DFT results

Calculations on Ba<sub>3</sub>Au<sub>2</sub>In (P4/mmm, No. 123) with r²SCAN yield a main component V<sub>zz</sub> of the EFG tensor at Au of -0.68 ×10²¹ V/m², an electric field gradient asymmetry η at the gold nucleus of 0.00, a magnitude of the Au quadrupole coupling constant of 9.04 MHz and a highest zero-field quadrupole resonance frequency of the Au nuclei of 4.52 MHz. With r²SCAN, we obtain for Hf<sub>3</sub>Pd<sub>12</sub>Au (P4/mmm, No. 123) a main component V<sub>zz</sub> of the EFG tensor at Au of 3.17 ×10²¹ V/m², an electric field gradient asymmetry η at the gold nucleus of 0.00, a magnitude of the Au quadrupole coupling constant of 42.0 MHz and a highest zero-field quadrupole resonance frequency of the Au nuclei of 21.0 MHz. With r²SCAN, we obtain for Zr<sub>3</sub>RhIr<sub>2</sub> (Immm, No. 71) a main component V<sub>zz</sub> of the EFG tensor at Ir of 22.1 ×10²¹ V/m², an electric field gradient asymmetry η at the iridium nucleus of 0.04, a magnitude of the Ir quadrupole coupling constant of 436 MHz and a highest zero-field quadrupole resonance frequency of the Ir nuclei of 218 MHz. Calculations on Cs<sub>5</sub>Au<sub>4</sub>F (I4, No. 79) with r²SCAN yield a main component V<sub>zz</sub> of the EFG tensor at Au of -1.59 ×10²¹ V/m², an electric field gradient asymmetry η at the gold nucleus of 0.87, a magnitude of the Au quadrupole coupling constant of 21.0 MHz and a highest zero-field quadrupole resonance frequency of the Au nuclei of 11.8 MHz. With r2SCAN+rVV10, we obtain for Rb<sub>2</sub>AuInI<sub>6</sub> (P1, No. 1) a main component V<sub>zz</sub> of the EFG tensor at Au of -41.3 ×10²¹ V/m², an electric field gradient asymmetry η at the gold nucleus of 0.04, a magnitude of the Au quadrupole coupling constant of 547 MHz and a highest zero-field quadrupole resonance frequency of the Au nuclei of 273 MHz. With r²SCAN, we obtain for PtAg<sub>5</sub>Zn<sub>6</sub> (Immm, No. 71) a main component V<sub>zz</sub> of the EFG tensor at Pt of 2.06 ×10²¹ V/m² and an electric field gradient asymmetry η at the platinum nucleus of 0.29. With r2SCAN+rVV10, we obtain for BaAuAs (P63/mmc) a main component V<sub>zz</sub> of the EFG tensor at Au of 48.5 ×10²¹ V/m² and an electric field gradient asymmetry η at the gold nucleus of 0.00. Calculations on TiCoIrPt (Pmmm, No. 47) with r²SCAN yield a main component V<sub>zz</sub> of the EFG tensor at Ir of 13.9 ×10²¹ V/m², an electric field gradient asymmetry η at the iridium nucleus of 0.38, a magnitude of the Ir quadrupole coupling constant of 275 MHz and a highest zero-field quadrupole resonance frequency of the Ir nuclei of 141 MHz.